First-principles data

Task: estimate the DFT (r2SCAN) result for Al-substituting Mn at the [001] symmetric tilt Σ5 (310) grain boundary in CsCl-type RhAl (energetically preferred site, 0.84 nm² of boundary area per solute atom).
Answer: shortest Mn-Rh distance from the solute 2.74 Å, shortest Mn-Al distance from the solute 2.97 Å, Hirshfeld magnetic moment of the Mn solute 4.11 μB and Voronoi volume of the Mn solute 16.1 Å³